First-principles data

| formula | symmetry | system | functional | (S²σ/τ)_max at room temperature [×10¹⁰ W/(m K² s)] | (S²σ/τ)_max at T = 600 K [×10¹⁰ W/(m K² s)] | (S²σ/τ)_max at T = 900 K [×10¹⁰ W/(m K² s)] |
|---|---|---|---|---|---|---|
| Rb<sub>2</sub>Li<sub>14</sub>Pb<sub>3</sub>O<sub>14</sub> | Immm | holes | r2SCAN + spin-orbit coupling | 11 | 20 | 22 |